DFT results

Formula	Space group	Case	Theory	Remark	Result
IrAl3	Pm-3m	(111) surface, 6.7 Å film	PBEsol	doubtful: the k-mesh, or the interpolation on it, may be too coarse	surface formation energy 1.11 J m-2
HfMoWTiO₈	Pm, monoclinic	-	PBEsol	-	total magnetic moment per atom 0.14 μ_B/atom
ZnMn₂Se₄	Fd-3m, cubic	-	MACE-MPA-0 (machine-learned potential)	-	enthalpy of formation -0.53 eV/atom
PbSn₄SeTe₄(100) surface	I4mm, tetragonal	6.8-Å-thick slab	PBE	-	avg. NN distance rNN 2.872 Å; slab thickness between the outermost nuclei 4.598 Å; shortest interatomic distance d_min 2.564 Å
LaAsO3	P21/m	(001) surface, 12.1 Å film	PBE	-	calculated smallest direct gap 2.872 eV
AlBN₂(11-20) surface	P3m1, trigonal	10.0-Å-thick slab	HSEsol	-	calculated band gap Eg 3.83 eV
Al₂AsP	P-4m2, tetragonal	-	HSE06	-	calculated band gap Eg 2.04 eV
indium monoantimonide	-	Oᵢ⁰, 32 atoms per supercell	LDA	-	calculated E_LUMO − E_HOMO 0.000 eV
CoAg	P-6m2	(11-20) surface, 4.1 Å film	LDA	-	electron work function 4.70 eV
TaNb₆P₇	P-6m2, hexagonal	-	PBE	-	lattice parameter a 3.323 Å; lattice parameter c 23.41 Å
hexagonal tantalum diboride	-	Oᵢ⁰, Ta-rich limit, 24-atom supercell	r²SCAN	-	E_form 2.42 eV
orthorhombic PtSi	Pnma	(010) surface, 7.2 Å film	PBEsol	-	avg. NN distance rNN 2.372 Å; slab thickness between the outermost nuclei 5.385 Å; shortest interatomic distance d_min 2.343 Å